| formula | case | functional | remark | midgap formation energy [eV] | thermodynamically stable charge state at EF = E_VBM + Eg/2 [e] | charge-state 0 formation energy (EF at the VB maximum) [eV] |
|---|---|---|---|---|---|---|
| beta-gallium oxide | Sc on the Ga site, Wyckoff position 4i, 6-fold coordinated by O at 2.00 Å on average, Δμi = 0 for all elements (elemental references) | DFT-HSE06 | a hybrid suits this metal reservoir poorly; not checked against measurements | -4.26 | 0.00 | -4.26 |